Simulation summary

alpha-iron, point defect Pd$_{Fe}$ by RPBE (remark: this method missed its lab check) => principal value of the isotropic elastic dipole tensor, P (positive = expansive) 10.1 eV
monoclinic HfO2 (P21/c), vacancy of O next to a vacancy of O, on the O site with 4 Hf neighbours at a mean 2.20 Å and the O site with 4 Hf neighbours at a mean 2.20 Å, net spin 0 μB at charge -2 and 1 μB at charge -3 by HISS (remark: the spin is unsure; a lower electronic state was found; the host also self-traps holes; such values missed their lab check) => emission linewidth at 0 K for hole capture by the -3 charge state 0.43 eV
pyridine adsorbed on α-cristobalite SiO2(101) with 4.9 Si-H per nm², undissociated, 0.61 molecules/nm² by rev-vdW-DF2//r²SCAN+rVV10 (remark: not checked against measurements) => adsorption energy E$_{ads}$ (negative = exothermic) -0.31 eV
polar orthorhombic (Pca21) ZrO2 with Ge on 6.25% of the cation sites and Sn on 6.25% of the cation sites, stress-free, one quasi-random Zr28Ge2Sn2O64 cell by r²SCAN+rVV10 (remark: not checked against measurements) => ⟨ε$_{∞}$⟩ 4.94
Ru(CH3)Cp(CO)2 adsorbed on Ru(0001) precovered with 10.1 O per nm², supercell area of 1.59 nm² by RPBE//rev-vdW-DF2 (remark: the same calculation in rev-vdW-DF2 missed its lab check on clean surfaces; it may split as it lands) => adsorption energy relative to that on the clean surface (positive = destabilized) 1.88 eV
initially bare W(110), after adsorbing 7.1 Br per nm², reaction Br(g) → Br(surface), 0.85 nm² cell by rev-vdW-DF2//r²SCAN+rVV10 (remark: r2SCAN+rVV10 missed its lab check) => average reaction energy from zero to this coverage -3.69 eV
c-silicon, (Ga$_{Si}$ + Pt$_{Si}$) complex, charge 0, spin 1/2, about Cs symmetry, nucleus: Si with 3 Si at 2.34 to 2.36 Å and 1 Ga at 2.39 Å, 4.01 Å from the atom with the most spin by PBEsol on HSE06 geometries (remark: the isotropic part lacks core polarization) => ²⁹Si isotropic hyperfine coupling constant -25.1 MHz, anisotropic ²⁹Si hyperfine constant b (A∥ = a + 2b) -5.44 MHz
the gas-phase protolysis WCl6 + (CH3)3CNH2 → W((CH3)3CNH)Cl5 + HCl by PW6B95-D3(BJ)//ωB97X-D3(BJ) (remark: the same calculation in ωB97M-V missed its lab check on activation energies) => enthalpy barrier at 298 K with respect to the free reactants on the singlet potential energy surface 83.9 kJ/mol
lone Au adatom on 1.5% biaxially compressed Pt(111) by transition-state theory on r²SCAN+rVV10 (remark: not checked against measurements; the program warned about an electronic state) => jump rate per path along the easiest diffusion direction at 25 °C 1.1e+09 s⁻¹, jump rate per path along the easiest diffusion direction at 100 °C 4.5e+09 s⁻¹, jump rate per path along the easiest diffusion direction at 250 °C 2.3e+10 s⁻¹, jump rate per path along the easiest diffusion direction at 400 °C 5.8e+10 s⁻¹
amorphous In-Ga-Zn oxide (In:Ga:Zn = 3:1:1), H atom (neighbours Ga at 1.79 Å (which has 4 O), In at 1.80 Å (4 O); nearest O at 2.50 and 2.55 Å) at an O vacancy with one H 2.1 Å away (charge -1; as H on metal; the missing O was bonded to 1 In and 3 Zn; the metals nearest to the vacant site are Zn at 1.6 Å, Zn at 1.9 Å, In at 2.0 Å, Zn at 2.7 Å and Zn at 3.3 Å) by r2SCAN meta-GGA (remark: such values missed their lab check, which had only other elements; a learned potential made the glass; it may ionize in a larger cell; metals trap two of the electrons, and in HSE06 such forms are almost never as stable as charge +1) => ²H quadrupole coupling C_Q (eQV_zz/h) 0.072 MHz, quadrupolar asymmetry parameter η$_{Q}$ 0.17
wurtzite AlN (P63mc), Hf on Al's site next to a vacancy of N, net spin 0 μB at charge +2 and 1 μB at charge +1 by HSE06 hybrid DFT (remark: the pair isn't bound at some charges; such barriers missed their lab check, and real ones can be far lower) => non-radiative electron-capture barrier by Marcus theory, starting from charge state +2 1.42 eV, classical barrier for hole capture at charge state +1 (configuration-coordinate diagram) 1.75 eV, Marcus barrier for hole capture in charge state +1 1.52 eV
Ni3Si (Pm-3m), Mn on Ni's site by RPBE on r²SCAN geometries (remark: not checked against measurements) => Mn impurity formation energy, referenced to bulk Mn and bulk Ni 0.28 eV
the aqueous half-reaction [TiOF(H2O)4]⁺ + H⁺ + e⁻ ⇌ [TiF(OH)(H2O)4]⁺ by ωB97M-V/SMD//B3LYP-D4 with 12 explicit outer waters (remark: the method's mean absolute error on like measurements is 0.19 V) => standard redox potential (vs. SHE) 0.26 V
a free-standing (001) film of 6 cation layers cut from monoclinic (P21/c) ZrO2, 2×1 cell, bare, doped with 1 N for O and 1 F for O per 54 Å² cell, dopants in the outermost cation layer by PBEsol on r²SCAN+rVV10 geometries (remark: the same calculation in r2SCAN+rVV10 missed its lab check) => dopant segregation energy ΔE$_{seg}$ from the middle of the film (negative when favoured) -0.785 eV per N
gas-phase dissociative electron attachment e⁻ + GeMe2(iPr) → GeMe2 + iPr⁻ by CCSD(T)//ωB97X-D3(BJ) (remark: not checked against measurements; a structure keeps a stray imaginary mode) => minimum energy thermochemically required for the reaction at 0 K 2.06 eV
amorphous InGaZnO$_{4}$ with a low mass density of 5.24 g cm⁻³, O atom (bonded to 2 Ga and 1 Zn; 2.81 Å from the defect) at an O vacancy with one H 4.2 Å away (charge -1; as H on metal; the missing O was bonded to 2 In and 1 Zn; the metals nearest to the vacant site are In at 1.6 Å, In at 1.8 Å, Zn at 2.2 Å, Zn at 2.6 Å and In at 3.4 Å) by r2SCAN meta-GGA (remark: not checked against measurements; a learned potential made the glass; metals trap two of the electrons, and in HSE06 such forms are almost never as stable as charge +1; without the cell's charged background, about 0.2 eV higher per unit of positive charge; with the core hole its sign may differ) => O 1s XPS binding energy shift (initial-state approximation) referenced to the mean of all O sites in the defect-free film -0.49 eV, initial-state O 1s core-level shift (CLS) from the same atom's binding energy in the pristine structure -0.22 eV
4H-silicon carbide (P6$_{3}$mc, No. 186), (Ga$_{Si}$ + F$_{i}$) complex, 4H phase, q = 0, Si lattice site with 4 Si–C distances of 1.89–1.90 Å by r2SCAN meta-GGA => average Bader charge of 2 Si atoms 3.3 Å from the defect center 2.79 e, average Bader charge of 2 C atoms 3.3 Å from the defect center -2.74 e, Bader atomic charge at a single Si site (distance to defect centre: 3.5 Å) 2.77 e, average Bader charge of 2 C atoms 3.5 Å from the defect center -2.75 e
a shorted capacitor of polar (Pca21) Hf0.5Zr0.5O2 (111) between Pt(111) electrodes, 6 cation planes thick, ordered alloy, fcc Pt strained to fit the film, abrupt single-domain model, polarization counted from cubic fluorite, with 1 O removed for each outermost cation at its top interface, polarized toward the top interface by TASK on r²SCAN+rVV10 geometries (remark: the same calculation in HSE06 missed its lab check; an electrode reconstructed; the film became polar in the plane at an interface) => electron Schottky barrier height with polarization pointing away from the interface 2.61 eV, electron Schottky barrier height with polarization pointing toward the interface 1.44 eV, Schottky barrier for holes Φ$_{Bp}$ (P away from the contact) 2.67 eV, hole SBH at the interface on the head side of the polarization vector 3.84 eV
amorphous InGaZnO_x (In/Ga/Zn molar ratio 1/1/2), Zn atom (neighbours O at 1.86, 1.89 and 1.96 Å; nearest metal Ga at 2.94 Å; 2.38 Å from the defect) at an O vacancy (charge +2; the missing O was bonded to 1 In and 2 Zn; nearest metals Zn at 2.0 Å, Zn at 2.4 Å, In at 2.7 Å, Ga at 3.1 Å and Ga at 3.5 Å) by LAK ΔSCF on r²SCAN geometries (remark: not checked against measurements; a learned potential made the glass; without the cell's charged background, about 0.2 eV higher per unit of positive charge) => Zn 2p XPS binding energy shift vs. the mean over Zn atoms in the defect-free film 0.95 eV
bilayer of GaSe-type GaInS2 (S-Ga-In-S from the bottom) on GaSe in AbbA CbbC stacking, site order bottom to top, uppercase = anion, coherently strained layers by r²SCAN+rVV10 (remark: not checked against measurements) => calculated E$_{g}$ 1.78 eV
amorphous indium zinc oxide with an atomic In:Zn ratio of 1:1, O atom (bonded to 3 In; 3.16 Å from the defect) at an O vacancy with one H 3.4 Å away (charge -1; as H on metal; the missing O was bonded to 3 In and 1 Zn; the metals nearest to the vacant site are Zn at 1.6 Å, In at 1.9 Å, In at 1.9 Å, In at 2.8 Å and In at 3.4 Å) by r2SCAN meta-GGA (remark: such values missed their lab check; a learned potential made the glass; it may ionize in a larger cell; metals trap two of the electrons, and in HSE06 such forms are almost never as stable as charge +1) => ¹⁷O quadrupole coupling constant (C_Q) 5.31 MHz, quadrupolar asymmetry parameter η$_{Q}$ 0.18
HfZrO4 (Pc), Al on Zr's site next to Si on Hf's site, polar orthorhombic phase, Hf and Zr in alternate (001) planes, charge 0, spin 1/2, about C1 symmetry, nucleus: Al with 6 O at 1.91 to 2.12 Å, part of the defect, 4.34 Å from the atom with the most spin by PBEsol on HSE06 geometries (remark: a lower, rearranged state exists; the isotropic part lacks core polarization) => ²⁷Al isotropic hyperfine coupling constant -0.45 MHz, b(²⁷Al) = (A$_{∥}$ − A$_{iso}$)/2 0.20 MHz
alpha-aluminum oxide, point defect F$_{i}$, q = +1, defect density 1×10²⁰ cm⁻³, RTA at 300 K, without phonon-carrier scattering by PBEsol (partly with r²SCAN force constants) + T-matrix and Boltzmann transport (remark: the same calculation in r2SCAN missed its lab check on dopants that give free carriers; the defect's scattering is probably a little low; may not be converged in the phonon mesh) => phonon frequency at 50% cumulative lattice thermal conductivity 4.4 THz, phonon mean free path Λ corresponding to a normalized cumulative thermal conductivity of 50% 42 nm
rutile TiO2 (P42/mnm), Au on Ti's site, net spin 1 μB at charge 0 and 0 μB at charge -1, in a metastable form at charge 0 and -1 by HISS (remark: one charge is never the lowest (negative U); depends on the cell's size; the host also self-traps holes; a lower state was found; such barriers missed their lab check, and real ones can be far lower) => classical barrier for hole capture at charge state -1 (configuration-coordinate diagram) 0.33 eV, Marcus barrier for hole capture in charge state -1 0.31 eV